Relaxed structures from a DFT study of Y on Al's site at the threading mixed (a+c) dislocation in AlN (P63mc)

They can include metastable forms and reference structures, such as a clean host or a free molecule. Learned potentials proposed many of the starting structures, and made any amorphous part.

The defect in the dipole's cell (Al335N336Y, charge -1, net moment 1 μB), relaxed in r2SCAN:
672
Lattice="18.421 -18.8895 1.8583 18.7425 18.8895 -2.6399 0 0 9.9566" pbc="T T T"
N 16.744 11.702 -1.464
N 22.905 11.654 -1.533
Al 27.495 7.224 -1.39
N 19.847 11.698 -1.411
Al 25.943 9.848 -1.256
N 15.538 14.398 -1.281
N 21.595 14.377 -1.258
Al 13.489 9.962 -1.188
N 18.544 14.429 -1.2
Al 24.439 7.205 -1.071
Al 26.073 4.574 -1.036
Al 15.107 7.212 -1.012
Al 22.88 9.871 -0.99
Al 24.47 12.518 -1.005
Al 18.262 7.213 -0.886
Al 21.37 7.202 -0.908
Al 16.665 9.906 -0.938
Al 19.79 9.897 -0.884
Al 15.202 12.627 -0.903
N 20.421 17.107 -0.943
N 17.337 17.175 -0.906
Al 27.878 2.018 -0.776
Al 16.832 4.521 -0.805
Al 19.958 4.52 -0.773
Al 23.038 4.519 -0.843
Al 18.314 12.609 -0.776
Al 21.417 12.572 -0.806
Al 31.381 1.297 -0.682
Al 24.837 1.846 -0.685
Al 34.537 1.052 -0.587
Al 18.675 1.824 -0.586
Al 21.761 1.821 -0.612
Al 29.601 -0.512 -0.549
Al 17.01 15.335 -0.53
Al 20.111 15.292 -0.541
Al 26.651 -0.812 -0.424
N 31.872 4.676 -0.262
Al 18.928 18.02 -0.238
Al 28.536 -3.503 -0.053
Al 9.448 0.453 -0.071
Al 33.422 3.727 -0.064
N 7.099 4.407 -0.018
Al 6.565 0.777 0.063
Al 3.513 0.87 0.079
Al 13.178 -3.683 0.241
N 8.832 7.083 0.281
Al 30.254 -6.169 0.379
Al 5.436 3.535 0.393
N 29.023 4.599 0.374
N 10.397 9.891 0.404
N 10.378 4.263 0.47
N 27.452 7.232 0.489
N 8.729 -4.674 0.646
Al 8.625 3.43 0.599
N 11.965 7.111 0.63
N 25.906 9.872 0.629
Al 11.769 -6.378 0.721
Y 31.943 -3.498 0.746
Al 7.193 6.2 0.69
N 13.518 9.949 0.732
N 7.18 -7.284 0.805
Al 30.595 3.783 0.805
N 26.062 4.551 0.845
N 24.421 7.206 0.816
Al 29.033 6.369 0.913
N 15.126 7.198 0.901
N 22.857 9.886 0.902
N 24.421 12.556 0.882
Al 10.259 -9.028 0.994
Al 10.281 -3.881 1.014
N 32.712 -1.36 0.976
N 13.678 4.411 0.953
N 23.046 4.507 1.05
Al 10.365 6.121 1.025
N 18.271 7.212 1.018
N 21.368 7.201 0.988
N 16.667 9.931 0.971
N 19.784 9.908 1.016
N 15.159 12.682 1.009
N 27.917 1.94 1.111
N 16.853 4.5 1.103
N 19.973 4.508 1.127
Al 27.479 8.991 1.056
N 18.293 12.627 1.129
N 21.382 12.599 1.091
Al 8.75 -6.422 1.217
N 5.842 -4.581 1.182
N 31.359 1.521 1.212
N 24.859 1.821 1.214
Al 11.936 8.974 1.161
N 29.6 -0.553 1.333
N 34.526 1.097 1.318
N 12.502 1.612 1.324
N 15.604 1.766 1.308
N 18.696 1.805 1.316
N 21.781 1.804 1.288
Al 25.99 6.337 1.321
Al 13.52 11.794 1.317
Al 27.636 3.734 1.404
Al 13.557 6.262 1.403
Al 15.073 9.034 1.447
Al 24.413 8.98 1.383
N 20.044 15.329 1.356
N 16.931 15.373 1.374
N 7.807 -1.974 1.508
N 20.511 -0.904 1.518
N 23.591 -0.899 1.492
N 26.663 -0.842 1.471
Al 12.16 3.442 1.532
Al 22.931 6.305 1.548
N 4.748 -1.837 1.622
N 11.321 -1.335 1.634
N 14.349 -0.994 1.634
N 17.431 -0.915 1.562
Al 24.618 3.629 1.64
Al 16.712 6.322 1.591
Al 19.839 6.315 1.634
Al 18.221 9.02 1.587
Al 21.334 8.991 1.562
Al 16.69 11.744 1.619
Al 22.916 11.651 1.556
N 22.332 -14.388 1.717
N 19.222 -14.326 1.742
Al 7.398 -3.754 1.743
N 19.227 -3.61 1.743
N 22.314 -3.615 1.708
N 25.432 -3.592 1.747
Al 34.303 -0.744 1.694
Al 15.32 3.587 1.71
Al 21.548 3.613 1.748
Al 19.83 11.693 1.667
N 18.876 18.064 1.658
Al 31.357 -0.442 1.804
N 9.42 0.484 1.792
Al 18.448 3.619 1.769
N 33.392 3.821 1.809
Al 21.559 14.359 1.825
Al 15.233 14.515 1.763
N 16.165 -14.255 1.911
N 20.934 -11.684 1.874
N 24.077 -11.743 1.92
N 22.541 -9.023 1.919
N 20.926 -6.316 1.861
N 24.045 -6.326 1.879
N 16.166 -3.631 1.863
N 28.628 -3.483 1.857
Al 23.363 0.917 1.922
Al 26.457 0.983 1.863
Al 29.526 1.332 1.903
Al 18.459 14.404 1.859
Al 18.864 -17.961 1.975
N 17.839 -11.638 1.986
N 19.426 -8.989 1.958
N 25.682 -9.04 2.023
N 17.835 -6.305 1.96
N 27.193 -6.276 2.023
Al 4.417 -3.645 2.001
N 6.572 0.816 1.953
Al 14.127 0.837 2.006
N 3.527 0.899 1.978
Al 17.193 0.902 1.984
Al 20.275 0.91 1.964
N 16.341 -8.977 2.141
N 13.152 -3.759 2.107
Al 28.299 -1.657 2.131
Al 33.036 2.045 2.056
Al 20.378 17.08 2.128
Al 20.741 -15.292 2.228
N 14.775 -6.341 2.192
Al 19.008 -1.799 2.198
Al 22.089 -1.799 2.162
Al 25.184 -1.767 2.156
Al 11.178 0.522 2.177
Al 17.294 17.137 2.158
Al 17.68 -15.236 2.322
N 14.769 -11.605 2.272
N 30.406 -6.131 2.33
Al 15.942 -1.822 2.28
Al 9.491 -1.483 2.338
Al 6.357 -1.019 2.291
N 5.457 3.568 2.299
Al 22.474 -12.619 2.424
Al 17.731 -4.504 2.449
Al 20.795 -4.506 2.361
Al 23.903 -4.502 2.362
Al 12.899 -1.97 2.399
Al 3.263 -0.922 2.357
Al 19.377 -12.574 2.462
Al 20.979 -9.902 2.508
Al 24.097 -9.936 2.537
N 13.266 -8.975 2.465
Al 19.397 -7.198 2.52
Al 22.493 -7.214 2.474
Al 27.08 -4.422 2.457
N 8.642 3.435 2.491
Al 17.899 -9.875 2.627
Al 25.63 -7.204 2.556
N 11.717 -6.346 2.6
N 30.432 3.746 2.584
N 7.215 6.21 2.598
Al 16.322 -12.527 2.665
N 11.728 -11.603 2.694
Al 27.237 -9.96 2.716
Al 16.341 -7.202 2.698
Al 14.716 -4.552 2.658
Al 8.2 1.593 2.653
Al 5.12 1.74 2.666
Al 2.041 1.805 2.68
Al 28.787 -7.13 2.778
N 10.152 -3.664 2.783
N 28.958 6.364 2.794
N 8.825 8.895 2.77
Al 14.84 -9.855 2.897
N 10.208 -9.002 2.874
Al 31.968 4.639 2.862
N 10.418 6.115 2.947
N 27.427 8.976 2.94
Al 13.297 -7.212 3.023
Al 7.098 4.367 3.045
Al 13.296 -12.493 3.069
N 8.694 -6.367 3.095
Al 11.709 -4.559 3.114
Al 30.411 -4.359 3.118
N 32.125 -3.406 3.124
N 11.973 8.947 3.079
N 25.932 6.309 3.208
N 13.539 11.794 3.234
Al 11.79 -9.863 3.287
N 27.528 3.669 3.27
N 13.588 6.241 3.313
Al 8.797 7.066 3.342
N 24.375 8.964 3.272
N 12.144 3.448 3.424
N 22.89 6.281 3.443
N 15.095 9.026 3.358
N 22.902 11.655 3.445
Al 10.266 -7.256 3.465
N 24.551 3.591 3.532
Al 29.094 4.621 3.484
N 16.711 6.306 3.496
N 19.815 6.299 3.534
N 18.221 9.021 3.49
N 21.316 8.985 3.458
Al 10.35 9.86 3.467
N 16.707 11.768 3.527
N 7.295 -3.668 3.608
N 34.228 -0.756 3.58
N 15.301 3.564 3.616
N 21.5 3.583 3.646
Al 10.417 4.291 3.553
Al 27.491 7.23 3.589
N 19.838 11.704 3.568
N 31.316 -0.513 3.672
N 18.415 3.593 3.673
Al 11.949 7.122 3.692
Al 25.941 9.85 3.722
N 21.585 14.378 3.718
N 15.336 14.583 3.739
Al 8.845 -4.632 3.765
N 23.311 0.881 3.823
N 26.409 0.945 3.764
N 29.502 1.284 3.786
Al 13.495 9.957 3.8
N 18.513 14.43 3.76
N 18.871 -17.933 3.877
Al 7.226 -7.267 3.903
N 4.344 -3.599 3.891
N 14.101 0.801 3.901
N 17.157 0.868 3.883
N 20.23 0.877 3.864
N 33.016 2.065 3.931
Al 26.07 4.573 3.943
Al 24.437 7.205 3.907
N 28.231 -1.711 4.038
Al 13.655 4.457 4.014
Al 15.11 7.214 3.966
Al 16.65 9.94 4.033
Al 22.878 9.871 3.988
Al 24.469 12.518 3.973
N 20.416 17.109 4.029
N 20.755 -15.266 4.13
N 18.963 -1.832 4.097
N 22.042 -1.831 4.063
N 25.132 -1.801 4.058
Al 32.607 -1.711 4.065
N 11.159 0.551 4.051
Al 23.036 4.519 4.135
Al 18.258 7.223 4.09
Al 21.368 7.204 4.07
Al 19.788 9.902 4.094
Al 15.137 12.718 4.066
N 17.344 17.189 4.059
N 17.681 -15.202 4.215
N 15.9 -1.861 4.176
N 9.433 -1.379 4.239
N 6.299 -0.964 4.193
Al 27.878 2.017 4.205
Al 16.832 4.523 4.173
Al 19.956 4.523 4.204
Al 18.309 12.617 4.208
Al 21.414 12.573 4.172
N 22.482 -12.599 4.326
Al 5.847 -4.603 4.28
N 17.683 -4.533 4.342
N 20.752 -4.531 4.259
N 23.85 -4.531 4.264
N 12.88 -2.025 4.277
N 3.206 -0.875 4.256
Al 31.382 1.262 4.318
Al 24.835 1.846 4.294
N 19.374 -12.554 4.358
N 20.968 -9.897 4.407
N 24.098 -9.938 4.443
N 19.367 -7.209 4.415
N 22.473 -7.227 4.376
N 26.963 -4.475 4.361
Al 29.573 -0.531 4.445
Al 34.482 0.996 4.355
Al 12.504 1.68 4.395
Al 15.588 1.798 4.382
Al 18.675 1.825 4.392
Al 21.759 1.822 4.366
Al 20.104 15.293 4.429
Al 17.024 15.365 4.428
N 16.306 -12.498 4.549
N 17.876 -9.867 4.518
N 25.617 -7.232 4.466
N 14.652 -4.588 4.541
Al 26.641 -0.816 4.548
N 8.149 1.657 4.543
Al 17.392 -17.01 4.611
N 16.297 -7.213 4.586
Al 7.75 -2.047 4.607
Al 17.415 -0.89 4.64
Al 20.49 -0.885 4.596
Al 23.567 -0.878 4.571
N 1.995 1.847 4.579
N 5.079 1.787 4.565
N 28.763 -7.239 4.683
Al 4.709 -1.868 4.699
Al 11.291 -1.214 4.729
Al 14.336 -0.95 4.71
N 31.894 4.692 4.725
Al 18.935 18.025 4.744
Al 19.255 -14.363 4.827
Al 22.348 -14.419 4.791
N 14.802 -9.853 4.782
N 29.962 -4.533 4.821
Al 19.213 -3.593 4.823
Al 22.286 -3.599 4.783
Al 25.373 -3.574 4.81
N 13.257 -12.479 4.947
N 13.239 -7.237 4.906
Al 20.918 -6.304 4.939
Al 16.166 -3.605 4.949
Al 9.446 0.453 4.908
Al 33.424 3.709 4.917
Al 16.221 -14.294 5.005
Al 24.07 -11.756 4.989
Al 20.947 -11.698 4.953
Al 19.437 -8.988 5.04
Al 22.535 -9.022 4.994
Al 17.842 -6.293 5.044
Al 24.024 -6.313 4.951
N 11.623 -4.638 4.981
Al 28.472 -3.51 4.976
Al 6.56 0.777 5.041
N 7.096 4.403 4.96
Al 17.874 -11.653 5.073
Al 25.66 -9.044 5.088
Al 27.162 -6.269 5.079
Al 3.503 0.868 5.057
N 11.741 -9.877 5.168
Al 16.37 -8.973 5.23
Al 13.178 -3.683 5.219
N 10.208 -7.284 5.344
Al 14.797 -6.321 5.286
N 29 4.627 5.343
N 8.826 7.072 5.259
Al 14.829 -11.619 5.364
Al 30.271 -6.239 5.421
Al 5.432 3.532 5.371
N 10.378 4.26 5.448
N 10.376 9.856 5.384
N 27.448 7.24 5.469
Al 13.311 -8.986 5.56
N 8.728 -4.673 5.625
Al 8.623 3.429 5.577
N 11.966 7.106 5.609
N 25.905 9.874 5.607
Al 11.769 -6.377 5.699
Al 30.578 3.846 5.746
Al 7.189 6.194 5.668
N 13.522 9.949 5.718
Al 11.787 -11.625 5.792
N 7.178 -7.282 5.783
N 26.059 4.553 5.824
N 24.419 7.206 5.793
N 13.678 4.41 5.931
Al 29.028 6.386 5.895
N 15.127 7.197 5.88
N 16.668 9.928 5.939
N 22.858 9.885 5.88
N 24.424 12.556 5.86
Al 10.257 -9.026 5.971
Al 10.28 -3.88 5.991
N 32.681 -1.533 5.997
N 23.044 4.507 6.028
Al 10.364 6.117 6.003
N 18.27 7.211 5.994
N 21.368 7.2 5.966
Al 27.477 8.997 6.036
N 19.785 9.905 5.994
N 15.176 12.713 5.976
N 27.922 1.947 6.089
N 16.853 4.499 6.081
N 19.973 4.508 6.105
Al 11.935 8.97 6.137
N 18.306 12.631 6.114
N 21.389 12.596 6.069
Al 8.749 -6.421 6.195
N 5.838 -4.581 6.16
N 31.394 1.433 6.21
N 24.857 1.823 6.192
N 29.557 -0.554 6.323
N 34.506 1.088 6.254
N 12.502 1.611 6.303
N 15.603 1.765 6.286
N 18.695 1.805 6.294
N 21.78 1.804 6.266
Al 25.988 6.339 6.299
Al 13.509 11.813 6.291
N 20.095 15.333 6.327
N 17.091 15.406 6.322
N 26.641 -0.84 6.445
Al 27.634 3.74 6.385
Al 13.557 6.261 6.381
Al 15.074 9.033 6.424
Al 24.414 8.979 6.361
N 17.339 -16.981 6.502
N 7.806 -1.973 6.485
N 17.429 -0.914 6.54
N 20.507 -0.903 6.496
N 23.581 -0.898 6.471
Al 12.16 3.441 6.51
Al 22.931 6.304 6.527
Al 21.335 8.989 6.54
Al 22.921 11.648 6.534
Al 32.436 -3.29 6.586
N 4.745 -1.836 6.599
N 11.321 -1.335 6.612
N 14.348 -0.994 6.612
Al 34.316 -0.741 6.629
Al 24.617 3.63 6.618
Al 16.713 6.321 6.569
Al 19.839 6.314 6.612
Al 18.222 9.017 6.562
Al 16.7 11.728 6.584
Al 19.84 11.687 6.647
N 18.925 18.076 6.641
N 22.327 -14.392 6.695
N 19.215 -14.334 6.721
Al 7.397 -3.754 6.72
N 19.222 -3.61 6.722
N 22.301 -3.615 6.685
N 25.39 -3.595 6.718
Al 15.32 3.587 6.688
Al 18.448 3.619 6.748
Al 21.547 3.613 6.726
N 20.921 -6.317 6.84
N 16.165 -3.631 6.841
Al 31.323 -0.499 6.754
N 9.419 0.484 6.771
Al 26.458 0.988 6.837
N 33.397 3.799 6.789
Al 21.588 14.355 6.804
Al 15.526 14.485 6.814
N 16.161 -14.262 6.888
N 20.931 -11.688 6.852
N 24.074 -11.748 6.898
N 19.425 -8.991 6.937
N 22.537 -9.026 6.898
N 17.834 -6.305 6.938
N 24.034 -6.328 6.858
N 28.473 -3.482 6.874
N 6.57 0.817 6.93
Al 20.274 0.91 6.942
Al 23.362 0.918 6.901
Al 29.546 1.344 6.88
Al 18.543 14.405 6.854
Al 18.844 -17.972 6.953
N 17.838 -11.641 6.964
N 25.676 -9.051 7
N 27.171 -6.29 6.997
Al 4.414 -3.645 6.977
Al 14.127 0.837 6.984
N 3.525 0.9 6.955
Al 17.192 0.902 6.962
Al 33.039 2.02 7.039
N 16.342 -8.975 7.119
N 13.153 -3.759 7.085
Al 22.083 -1.799 7.141
Al 25.168 -1.767 7.134
Al 28.258 -1.642 7.125
Al 20.409 17.08 7.111
Al 17.357 17.156 7.143
Al 20.735 -15.297 7.206
N 14.774 -11.6 7.248
N 14.776 -6.34 7.17
Al 19.006 -1.799 7.177
Al 11.178 0.522 7.155
Al 17.67 -15.251 7.296
N 30.324 -6.276 7.315
Al 20.787 -4.507 7.34
Al 23.877 -4.504 7.342
Al 15.941 -1.821 7.259
Al 9.491 -1.484 7.316
Al 6.357 -1.019 7.268
Al 3.263 -0.922 7.334
N 5.456 3.569 7.277
Al 19.374 -12.579 7.441
Al 22.47 -12.622 7.402
N 13.268 -8.974 7.443
Al 17.728 -4.504 7.428
Al 26.982 -4.444 7.449
Al 12.899 -1.969 7.377
Al 20.976 -9.905 7.486
Al 24.091 -9.942 7.515
Al 19.395 -7.2 7.498
Al 22.486 -7.218 7.452
Al 25.613 -7.217 7.528
N 8.641 3.436 7.468
N 30.434 3.718 7.521
Al 16.321 -12.532 7.641
Al 17.898 -9.877 7.606
N 11.718 -6.346 7.578
Al 14.716 -4.552 7.636
Al 30.082 -4.398 7.616
Al 8.199 1.594 7.631
Al 5.119 1.741 7.644
N 7.215 6.212 7.577
N 11.73 -11.6 7.672
Al 27.224 -9.979 7.696
Al 16.341 -7.201 7.677
Al 2.04 1.806 7.658
Al 28.741 -7.191 7.766
N 10.155 -3.664 7.76
Al 31.968 4.619 7.828
N 28.965 6.352 7.777
Al 14.842 -9.853 7.875
N 10.208 -9.001 7.852
N 10.417 6.116 7.925
N 27.429 8.973 7.92
Al 13.297 -7.212 8.001
Al 7.099 4.368 8.024
Al 13.304 -12.479 8.05
N 8.696 -6.367 8.073
Al 11.71 -4.559 8.092
N 11.969 8.952 8.054
N 25.933 6.309 8.186
N 24.376 8.964 8.25
N 13.532 11.811 8.208
Al 11.791 -9.86 8.264
N 27.534 3.672 8.251
N 13.586 6.241 8.291
Al 8.798 7.07 8.322
N 15.093 9.023 8.337
Al 10.268 -7.255 8.443
N 32.623 -3.168 8.428
N 12.143 3.448 8.402
N 22.892 6.28 8.422
N 21.319 8.982 8.436
N 34.381 -0.63 8.513
N 24.553 3.591 8.511
Al 10.417 4.292 8.531
Al 29.114 4.602 8.468
N 16.711 6.304 8.475
N 19.819 6.294 8.512
N 18.231 9.002 8.466
Al 10.354 9.873 8.452
N 7.302 -3.668 8.585
N 31.346 -0.476 8.615
N 15.3 3.563 8.594
N 21.502 3.581 8.625
Al 8.85 -4.632 8.742
N 26.411 0.946 8.74
N 18.416 3.592 8.652
Al 11.947 7.125 8.669
N 20.231 0.876 8.843
N 23.313 0.88 8.802
N 29.505 1.299 8.762
N 18.867 -17.932 8.854
Al 7.228 -7.267 8.881
N 4.362 -3.598 8.867
N 14.101 0.8 8.879
N 17.157 0.867 8.861
N 33.04 2.071 8.924
N 22.046 -1.831 9.042
N 25.142 -1.801 9.038
N 28.249 -1.687 9.023
N 11.16 0.551 9.029
Al 13.654 4.456 8.992
N 20.754 -15.266 9.107
N 18.965 -1.833 9.076
Al 32.817 -1.418 9.059
N 17.677 -15.208 9.188
N 20.755 -4.531 9.238
N 23.86 -4.528 9.248
N 15.9 -1.862 9.154
N 9.436 -1.379 9.217
N 6.307 -0.963 9.17
N 3.226 -0.872 9.233
N 19.373 -12.556 9.336
N 22.481 -12.599 9.304
Al 5.858 -4.604 9.258
N 17.684 -4.533 9.321
N 12.881 -2.025 9.255
N 20.967 -9.897 9.385
N 24.097 -9.938 9.422
N 19.366 -7.209 9.393
N 22.472 -7.227 9.355
N 25.613 -7.233 9.441
N 26.983 -4.476 9.356
Al 12.504 1.68 9.373
Al 15.588 1.797 9.361
N 16.304 -12.503 9.526
N 17.875 -9.869 9.497
N 14.653 -4.588 9.52
N 30.091 -4.437 9.514
Al 23.573 -0.879 9.55
N 8.152 1.659 9.522
N 5.086 1.79 9.543
Al 17.38 -17.017 9.578
N 27.247 -9.988 9.612
N 16.296 -7.214 9.565
Al 7.755 -2.048 9.585
Al 17.416 -0.89 9.618
Al 20.493 -0.886 9.574
N 2.01 1.854 9.556
N 28.753 -7.211 9.682
Al 4.722 -1.869 9.678
Al 11.293 -1.214 9.708
Al 14.336 -0.95 9.688
Al 19.252 -14.366 9.803
Al 22.348 -14.419 9.77
N 14.801 -9.857 9.761
Al 19.214 -3.593 9.802
Al 22.291 -3.598 9.764
Al 25.388 -3.57 9.803
N 13.257 -12.49 9.927
Al 20.946 -11.699 9.931
N 13.239 -7.238 9.885
Al 20.917 -6.304 9.918
Al 24.022 -6.313 9.931
Al 16.166 -3.605 9.927
Al 16.22 -14.301 9.982
Al 24.069 -11.756 9.968
Al 19.437 -8.989 10.018
Al 22.534 -9.021 9.973
Al 17.841 -6.293 10.023
N 11.623 -4.638 9.96
Al 17.872 -11.655 10.051
N 11.742 -9.881 10.145
Al 25.658 -9.042 10.07
Al 27.142 -6.267 10.07
Al 16.369 -8.975 10.209
Al 14.828 -11.625 10.344
N 10.209 -7.286 10.322
Al 14.797 -6.322 10.265
Al 13.311 -8.988 10.538
Al 11.79 -11.63 10.773
N 17.369 -16.953 11.478
